Simulation summary

Crystal  Case  Theory  Remark  C 1s core-level shift (CLS) relative to the C atom with 3 H and one C as nearest neighbors in the free Hf(NEtMe)4 molecule [eV]  Initial-state part of the C 1s shift (relative to C bonded to 3 H and C in gaseous Hf(NEtMe)4) [eV]  Final-state (screening) part of the C 1s shift (relative to C bonded to 3 H and C in gaseous Hf(NEtMe)4) [eV]
amorphous SiO₂ with 4.1 OH groups/nm²  C atom (in C12H33HfN4; bonded to 3 H and C; C-C 1.53 Å; one of 3 alike) of reacted Hf(NEtMe)4 (turned into C12H33HfN4 (with H from the slab, on O)), 0.69 nm⁻² coverage  r2SCAN ΔSCF on r2SCAN+rVV10 geometries  not checked against measurements; one small patch, and a learned potential made the glass; the surface is metastable, as it has a lower form; other products may be lower  -0.60  -0.05  -0.55